Computed values

[SevenNet-0 (machine-learned potential)] NaBaAgSnSe4 (I-4): bulk modulus = 27 GPa
[DFT (PBEsol)] La2AgMg (Amm2, orthorhombic): bulk modulus = 37 GPa
[PET-OMAD-S (machine-learned potential)] InGa3PSb3 (P3m1, trigonal): bulk modulus = 50 GPa
[PET-MAD-S 1.6 (machine-learned potential)] Hf3Rh2Pt (P4/mmm, tetragonal): bulk modulus = 159 GPa
[DFT (PBEsol)] Li2SrSnTe2Se2 (Fmm2, orthorhombic): bulk modulus = 26 GPa
[DFT (PBEsol)] Ir4BiSb3P4 (P1, triclinic): bulk modulus = 162 GPa
[DFT (PBEsol)] PdSnBi2 (Cmmm): bulk modulus = 60 GPa
[PET-OMAD-S (machine-learned potential)] YAuCu (I4mm, tetragonal): bulk modulus = 99 GPa
[PET-OMat-S (machine-learned potential)] MgInGaTe4 (I-4, tetragonal): bulk modulus = 22 GPa
[DFT (PBEsol)] ZrNi2Cd3 (P6/mmm): bulk modulus = 121 GPa
[PET-MAD-S 1.6 (machine-learned potential)] Cs2TeICl5 (I4mm, tetragonal): bulk modulus = 11 GPa
[DFT (PBEsol)] ScPdCoIn (F-43m, cubic): bulk modulus = 134 GPa
[DFT (PBEsol)] BeCu2GeTe2Se2 (C2, monoclinic): bulk modulus = 65 GPa
[DFT (PBEsol)] Mg2Cd2TeS3 (Pm, monoclinic) (remark: doubtful: it relaxed to a cell whose proportions differ from the given one's by over 8%): bulk modulus = 30 GPa
[GFN1-xTB (tight binding)] GaAl3As2PSb (Cm, monoclinic): bulk modulus = 60 GPa
[PET-OMAD-S (machine-learned potential)] ZrGaGe2 (I4/mmm, tetragonal): bulk modulus = 105 GPa
[MACE-MPA-0 (machine-learned potential)] InGa4P2As3 (I-4m2, tetragonal): bulk modulus = 67 GPa
[PET-OMat-S (machine-learned potential)] LiInSeTe (R3m, rhombohedral): bulk modulus = 20 GPa
[PET-OMat-S (machine-learned potential)] TiNiCuIn (F-43m, cubic): bulk modulus = 132 GPa
[r2SCAN meta-GGA] LaBr2Cl (Cmcm, orthorhombic): bulk modulus = 19 GPa
[DFT (PBEsol)] HfTa2N (P4/nmm, tetragonal): bulk modulus = 228 GPa
[DFT (PBEsol)] CsSbO2 (C2/c, monoclinic): bulk modulus = 24 GPa
[PET-OMAD-S (machine-learned potential)] cubic SrF2 (Fm-3m, cubic): bulk modulus = 74 GPa [expt.: bulk modulus = 74 GPa]
[SevenNet-0 (machine-learned potential)] Mg2ZrCu4Ge (P4/mmm, tetragonal): bulk modulus = 90 GPa